DFT results

crystal; space group; case; theory; result
YVO4; Cmcm; Co on Y's site, in the growth that favours it most; r²SCAN with HSE06 band edges; "energy of formation for net charge +2 with the electron chemical potential at the VBM -0.81 eV; energy of formation for net charge +1 with the electron chemical potential at the VBM -0.09 eV"
monoclinic IrNaRb3O4; No. 15; Mössbauer hyperfine parameters of 193Ir; r2SCAN meta-GGA; "electric quadrupole splitting at the iridium nucleus 8.39 mm/s; V_zz(Ir) 54.4 ×10²¹ V/m²; η_Q(Ir) 0.03"
foordite tin niobate; -; -; r²SCAN + spin-orbit coupling; S (undoped, τ ∝ 1/DOS, 900 K) 989 μV/K
monoclinic GdVP2O8; No. 5; -; r²SCAN+U; "one-dimensional rms displacement of Gd atoms at 298 K 0.078 Å; one-dimensional rms displacement of V atoms at 298 K 0.066 Å; one-dimensional rms displacement of P atoms at 298 K 0.066 Å; one-dimensional rms displacement of O atoms at 298 K 0.086 Å"